First-principles data

formula, case, method, remark, E_ads (negative for stable adsorption) [eV]
"SiCl4 adsorbed on bare tetragonal SrTiO3(001), SrO-ended", "coverage 0.83 per nm², intact", ωB97M-V//r²SCAN+rVV10, not checked against measurements; the real surface's reconstruction is left out; a bond of the surface opens, -3.44
SiMeCl3 adsorbed on α-quartz SiO2(0001) with 9.7 geminal silanols per nm², 0.70 intact molecules per nm², rev-vdW-DF2//r²SCAN+rVV10, the same calculation in r2SCAN+rVV10 missed its lab check, -0.31